crystal, space group, system, functional, remark, result
Pb₄N₂Se, "Cmcm, No. 63", -, mTASK, -, mean density of states in a window of roughly ±0.4 eV centred on E_F 0.052 states/eV per atom
RuUB₄, "Cmmm, No. 65", "ε_[001] = +2%, uniaxial", HSEsol, -, mean density of states in a window of roughly ±0.4 eV centred on E_F 0.347 states/eV per atom
CuCoBr2I2, P1, -, r2SCAN, -, mean density of states in a window of roughly ±0.4 eV centred on E_F 0.831 states/eV per atom; G_H 4.48 GPa; VRH-averaged elastic modulus E 11.43 GPa; maximum atom-resolved spin moment 2.510 Bohr magnetons; Hill-averaged Poisson ratio 0.277; longitudinal sound velocity v_l (polycrystalline) 1.785 km/s
Al₄Ga₃N₃As₄, "Imm2, No. 44", sheared by +6.75% between the [010] and [001] axes, PBEsol, -, mean density of states in a window of roughly ±0.4 eV centred on E_F 0.130 states/eV per atom; energy relative to the unstrained structure 14.18 meV per atom; shearing stress (τ) 4.005 GPa
Mn₃SO₈, "P2, No. 3", -, r2SCAN, not the ground state, mean density of states in a window of roughly ±0.4 eV centred on E_F 0.158 states/eV per atom; spin polarization around the Fermi energy 99.99 %; maximum atom-resolved spin moment 3.761 Bohr magnetons
FePd8, I4/mmm, spins ferromagnetic, MS1, -, mean density of states in a window of roughly ±0.4 eV centred on E_F 0.857 states/eV per atom; spin polarization around the Fermi energy -29.22 %; maximum atom-resolved spin moment 3.540 Bohr magnetons
GaPu, "I4/mmm, No. 139", -, WC, -, mean density of states in a window of roughly ±0.4 eV centred on E_F 2.340 states/eV per atom; spin polarization around the Fermi energy 76.32 %; maximum atom-resolved spin moment 4.962 Bohr magnetons
Cu₂Ni₃Co₃Nb₄, "Pm, No. 6", "(001) plane strained biaxially by +1.6%, remaining dimensions unchanged", r2SCAN+SOC, -, mean density of states in a window of roughly ±0.4 eV centred on E_F 1.230 states/eV per atom
triclinic WCuO₄, -, at p = 6 GPa, PBEsol, -, mean density of states in a window of roughly ±0.4 eV centred on E_F 0.561 states/eV per atom
Pt₂Co, "I4₁/amd, No. 141", ↑↓↑↓ spin stacking of (110) planes, PBEsol, -, mean density of states in a window of roughly ±0.4 eV centred on E_F 1.580 states/eV per atom; maximum atom-resolved spin moment 1.696 Bohr magnetons; E − E(FM start) 193.6 meV per Co atom
Fe13Ni, Amm2, -0.75% biaxial strain in the (100) plane, r2SCAN, doubtful: it relaxed to a cell whose proportions differ from the given one's by over 8%, mean density of states in a window of roughly ±0.4 eV centred on E_F 0.738 states/eV per atom; spin polarization around the Fermi energy -64.70 %; maximum atom-resolved spin moment 2.908 Bohr magnetons; energy relative to the unstrained structure 1.687 meV per atom; average in-plane stress (tensile positive) -2.932 GPa
AlCr₂Ta₂C₃, "P6₃/mmc, No. 194", -1% (0001) biaxial strain, PBEsol, -, mean density of states in a window of roughly ±0.4 eV centred on E_F 0.518 states/eV per atom; spin polarization around the Fermi energy 4.56 %; maximum atom-resolved spin moment 0.560 Bohr magnetons; energy relative to the unstrained structure 3.299 meV per atom; average in-plane stress (tensile positive) -5.076 GPa
Pt5Ni7, Pmmm, -, PBEsol, -, mean density of states in a window of roughly ±0.4 eV centred on E_F 1.514 states/eV per atom; spin polarization around the Fermi energy -41.76 %; maximum atom-resolved spin moment 0.730 Bohr magnetons; energy relative to the P2 phase 7.05 meV per atom
Nb₁₀Si₇, "P-31m, No. 162", -, PBEsol, -, mean density of states in a window of roughly ±0.4 eV centred on E_F 0.487 states/eV per atom; G_H 117.3 GPa; VRH-averaged elastic modulus E 294.6 GPa; elastic constant C11 381.1 GPa; elastic constant C12 121.9 GPa; elastic constant C13 109.1 GPa
SnAlV₆, "R-3, No. 148", -, PBEsol, -, mean density of states in a window of roughly ±0.4 eV centred on E_F 1.406 states/eV per atom
CrMo₂Nb₃C₂N₄, "Cm, No. 8", -, r2SCAN, -, mean density of states in a window of roughly ±0.4 eV centred on E_F 0.363 states/eV per atom